Relaxed structures from a DFT study of Mg at the coincidence interface of Mo(110) with bcc Ta(110)

They can include metastable forms and reference structures, such as a clean host or a free molecule. Learned potentials proposed many of the starting structures, and made any amorphous part.

A slab (MgMo54Ta32), relaxed in r2SCAN with the first 17 atoms held:
87
Lattice="8.1857 0 0 -2.7286 7.7175 0 0 0 35.09" pbc="T T F"
Ta 0.708 0.125 13.314
Ta 3.364 1.287 13.292
Ta 6.138 2.074 13.314
Ta 0.764 3.126 13.301
Ta 3.575 4.18 13.314
Ta 6.35 4.964 13.292
Ta 0.819 6.128 13.314
Ta 3.491 6.987 13.344
Mo 4.412 0.63 15.666
Mo 1.676 0.697 15.743
Mo 7.089 0.718 15.71
Mo 3.439 3.192 15.743
Mo 6.141 3.328 15.743
Mo -0.281 5.822 15.743
Mo 2.494 5.797 15.71
Mo 5.173 5.881 15.666
Mo 0.693 3.268 15.888
Ta 4.87 0.216 6.509
Ta 7.595 1.196 6.509
Ta 2.14 2.146 6.512
Ta 4.861 3.118 6.508
Ta -0.603 4.088 6.508
Ta 2.13 5.037 6.511
Ta 4.852 6.017 6.506
Ta -0.597 6.976 6.507
Ta 0.761 0.216 8.708
Ta 3.489 1.193 8.712
Ta 6.221 2.143 8.707
Ta 0.768 3.117 8.717
Ta 3.501 4.091 8.711
Ta 6.233 5.042 8.708
Ta 0.776 6.018 8.71
Ta 3.498 6.976 8.706
Ta 4.85 0.235 11.01
Ta 7.581 1.182 11.014
Ta 2.122 2.161 11.031
Ta 4.866 3.12 11.015
Ta -0.585 4.076 11.019
Ta 2.135 5.06 11.021
Ta 4.873 6.007 11.006
Ta -0.598 6.973 11.014
Mo 2.562 1.955 17.949
Mo 3.437 7.127 17.945
Mo -0.208 1.986 17.966
Mo 5.262 1.983 17.965
Mo -1.163 4.589 17.959
Mo 1.615 4.551 17.965
Mo 4.331 4.564 17.964
Mo -2.033 7.143 17.968
Mo 0.714 7.114 17.966
Mo 1.609 0.695 20.17
Mo 4.35 0.698 20.174
Mo 7.067 0.707 20.184
Mo 0.702 3.277 20.169
Mo 3.435 3.278 20.18
Mo 6.163 3.272 20.189
Mo -0.198 5.845 20.174
Mo 2.521 5.849 20.195
Mo 5.244 5.849 20.188
Mo -0.197 1.989 22.435
Mo 2.545 2.022 22.373
Mo 5.252 2.003 22.406
Mo -1.116 4.566 22.409
Mo 1.624 4.572 22.407
Mo 4.346 4.567 22.407
Mo -2.032 7.12 22.372
Mo 0.699 7.146 22.431
Mo 3.434 7.137 22.408
Mg 1.626 0.724 24.621
Mo 5.262 5.873 24.628
Mo 4.399 0.692 24.672
Mo 7.026 0.731 24.655
Mo 3.401 3.234 24.657
Mo 0.671 3.33 24.673
Mo 6.145 3.286 24.662
Mo -0.171 5.814 24.655
Mo 2.532 5.837 24.661
Mo -0.209 2.043 26.769
Mo 5.278 2.022 26.843
Mo 2.593 2.094 26.823
Mo 1.631 4.606 26.84
Mo 4.361 4.592 26.834
Mo -2.019 7.149 26.837
Mo 0.747 7.153 26.771
Mo -1.116 4.601 26.91
Mo 3.459 7.154 26.914
Mo 5.257 5.896 28.617

A slab (MgMo55Ta32), relaxed in r2SCAN with the first 17 atoms held:
88
Lattice="8.1857 0 0 -2.7286 7.7175 0 0 0 35.09" pbc="T T F"
Ta 0.708 0.125 13.314
Ta 3.364 1.287 13.292
Ta 6.138 2.074 13.314
Ta 0.764 3.126 13.301
Ta 3.575 4.18 13.314
Ta 6.35 4.964 13.292
Ta 0.819 6.128 13.314
Ta 3.491 6.987 13.344
Mo 4.412 0.63 15.666
Mo 1.676 0.697 15.743
Mo 7.089 0.718 15.71
Mo 3.439 3.192 15.743
Mo 6.141 3.328 15.743
Mo -0.281 5.822 15.743
Mo 2.494 5.797 15.71
Mo 5.173 5.881 15.666
Mo 0.693 3.268 15.888
Mg 0.765 3.101 4.234
Ta 4.865 0.217 6.483
Ta 7.605 1.206 6.478
Ta 2.19 2.119 6.534
Ta 4.866 3.113 6.463
Ta -0.646 4.123 6.528
Ta 2.118 5.023 6.477
Ta 4.855 6.011 6.481
Ta -0.603 6.979 6.464
Ta 0.76 0.213 8.706
Ta 3.51 1.178 8.737
Ta 6.219 2.141 8.704
Ta 0.769 3.118 8.722
Ta 3.505 4.091 8.706
Ta 6.213 5.056 8.733
Ta 0.776 6.021 8.706
Ta 3.498 6.975 8.693
Ta 4.852 0.232 11.007
Ta 7.582 1.182 11.011
Ta 2.119 2.164 11.033
Ta 4.867 3.119 11.016
Ta -0.58 4.073 11.02
Ta 2.135 5.058 11.019
Ta 4.87 6.007 11.003
Ta -0.599 6.974 11.015
Mo 2.56 1.948 17.945
Mo 3.432 7.12 17.945
Mo -0.208 1.977 17.963
Mo 5.265 1.973 17.959
Mo 1.61 4.548 17.959
Mo -1.161 4.579 17.957
Mo 4.327 4.554 17.971
Mo -2.036 7.133 17.966
Mo 0.711 7.108 17.963
Mo 1.608 0.684 20.17
Mo 4.34 0.691 20.181
Mo 7.069 0.691 20.184
Mo 0.709 3.258 20.177
Mo 3.435 3.269 20.171
Mo 6.159 3.261 20.177
Mo -0.205 5.836 20.174
Mo 2.522 5.836 20.184
Mo 5.245 5.838 20.183
Mo -0.211 1.978 22.408
Mo 2.524 1.975 22.435
Mo 5.253 1.974 22.406
Mo -1.115 4.55 22.411
Mo 4.34 4.545 22.402
Mo 1.609 4.553 22.408
Mo -2.021 7.125 22.403
Mo 0.708 7.121 22.406
Mo 3.432 7.122 22.41
Mo 1.628 0.71 24.624
Mo 7.08 0.703 24.647
Mo 3.42 3.241 24.624
Mo 6.154 3.253 24.647
Mo -0.199 5.848 24.648
Mo 2.516 5.821 24.647
Mo 5.25 5.837 24.624
Mo 4.366 0.674 24.659
Mo 0.681 3.279 24.659
Mo 2.526 1.975 26.72
Mo 5.285 1.95 26.801
Mo -0.238 2.005 26.797
Mo 4.341 4.544 26.803
Mo 1.58 4.571 26.798
Mo -2.023 7.127 26.803
Mo 0.739 7.101 26.801
Mo -1.134 4.565 26.889
Mo 3.451 7.108 26.892
Mo 5.247 5.839 28.589
